Computed values

AlGaSSe2 (space group Cc, #9) was studied in PBEsol+D3(BJ) (remark: doubtful: it includes the strain energy of another functional's geometry), where its energy of mixing from Ga2SSe2 and Al2SSe2 in the I41md structure equals 3.171 meV/atom.